Computed values

With TASK, we obtain for substitutional Hf on an In site near the amorphous HfO2/amorphous In2O3 interface (3.0 Å from interface 1 in a-In2O3, coordinated by 6 O) (remark: one site in one model; the glass itself may hold the carrier; includes a wider rearrangement of the stack; involves a charge at which the stack's own anions bond to each other; not converged with the cell's size) a thermodynamic transition level ε(+3/+1) relative to the valence band maximum of amorphous In2O3 of 0.18 eV.